Crystal  Symmetry  System  Functional  Remark  Result
silicon carbide  F-43m, #216  intrinsic Frank partial, (111) stacking fault bounded by 1/3⟨111⟩ partials running along ⟨110⟩, minimum-energy core found, arrayed dipoles with a core-to-core spacing of 13 Å  DFT-r2SCAN  not checked against measurements  lowest change in an atom's Voronoi volume from the bulk (at the Si core) -8.3 %; highest change in an atom's Voronoi volume from the bulk (at the Si core) 29.2 %
aluminum phosphide  F-43m, #216  Shockley partial with its Burgers vector at 90° to the dislocation line, Burgers vector 1/6⟨112⟩, line along ⟨110⟩, glide plane (111), core structure: glide set, with the single-period reconstruction, dipole array with cores 19 Å apart  DFT-r2SCAN  not checked against measurements  lowest change in an atom's Voronoi volume from the bulk (at the P core) -6.5 %; highest change in an atom's Voronoi volume from the bulk (at the P core) 5.1 %